* Ba<sub>2</sub>Ni<sub>3</sub>O<sub>8</sub> (C2/m): r2SCAN meta-GGA formation energy from the elements -1.58 eV per atom
* Sc4SnSbTe2 (P2/m): DFT-LDA calculated E<sub>gap</sub> 0.00 eV
* Mo<sub>7</sub>Pt (P4/mmm): DFT (PBEsol) volume 15.4 Å^3/atom
* baddeleyite-type HfO<sub>2</sub>, [010]–[001] shear strain: +1.5%: rSCAN m<sub>h</sub>* (harmonic average over directions) 2.464 m₀
* LuO<sub>4</sub>Ta (Cmc2<sub>1</sub>), ε_[001] = +1%, uniaxial: TASK electron band mass 1.51 m₀
* ClFeMoO<sub>4</sub> (P4/nmm): rev-vdW-DF2+U largest atomic spin magnetic moment 4.222 Bohr magnetons
* Hf<sub>2</sub>Hg<sub>3</sub>Rh (P4mm): DFT (PBEsol) formation energy from the elements -0.28 eV per atom
* Al<sub>3</sub>GeIrSnY<sub>3</sub> (P-6), ε_[11-20] = -0.75%, uniaxial: HISS N(E) within ~0.2 eV of E<sub>F</sub> 0.197 states/eV per atom
* Al<sub>5</sub>NbTi<sub>6</sub> (Cmmm), under biaxial strain of +0.8% in the (010) plane: DFT (PBEsol) N(E) within ~0.4 eV of E<sub>F</sub> 0.888 states/eV per atom, E(ε) − E(0) 1.601 meV per atom, mean in-plane normal stress in the tension-positive convention 1.916 GPa
* NiAs-type STi: LAK N(E) within ~0.2 eV of E<sub>F</sub> 0.644 states/eV per atom, mean carrier speed at the Fermi energy 2.634 10⁵ m/s
* 4H-SZn (P6<sub>3</sub>mc): r2SCAN meta-GGA median energy of optical transitions 6.842 eV
* AgBi<sub>8</sub>Cu<sub>3</sub>Pt<sub>4</sub> (P-3m1): MACE-MPA-0 (machine-learned potential) volume 23.3 Å^3/atom
* AgCd<sub>2</sub>GaSe<sub>4</sub> (Cm), under biaxial strain of +2% in the (010) plane: HSE06 hybrid DFT calculated E<sub>gap</sub> 0.57 eV; vs measured: unstrained AgCd2GaSe4 (phase not stated): band gap = 1.7 eV (293 K, approximate value)
* HgO (R3m): r2SCAN meta-GGA (remark: doubtful: two programs disagree under PBEsol) c 25.21 angstrom
* Co<sub>2</sub>CuIn<sub>2</sub> (I4/mmm), [100] axis strained by +2.4%, remaining dimensions unchanged: r2SCAN meta-GGA N(E) within ~0.2 eV of E<sub>F</sub> 0.633 states/eV per atom, spin polarization ratio near the Fermi energy -66.59 %, largest atomic spin magnetic moment 1.793 Bohr magnetons
* CoFe<sub>2</sub>Ni<sub>3</sub>Pt<sub>2</sub> (Pmmm): EAM (force field) volume 11.7 Å^3/atom